Calculated properties

compound  case  functional  remark  enthalpy barrier at 298 K with respect to the free reactants on the singlet potential energy surface [kJ mol⁻¹]
gas-phase reaction Ru(C2H5)Cp(CO)2 + cyclo[OSiH2OSiH2OSiH2OSiH2] → Ru(OSiH2OSiH2OSiH2OSiH2CH2CH3)Cp(CO)2  second reactant: a molecular model of a siloxane ring of four Si; surface modeled: silica  PW6B95-D3(BJ)//ωB97X-D3(BJ)  not checked against measurements; part of the path wasn't followed, so the barrier may be higher  222.7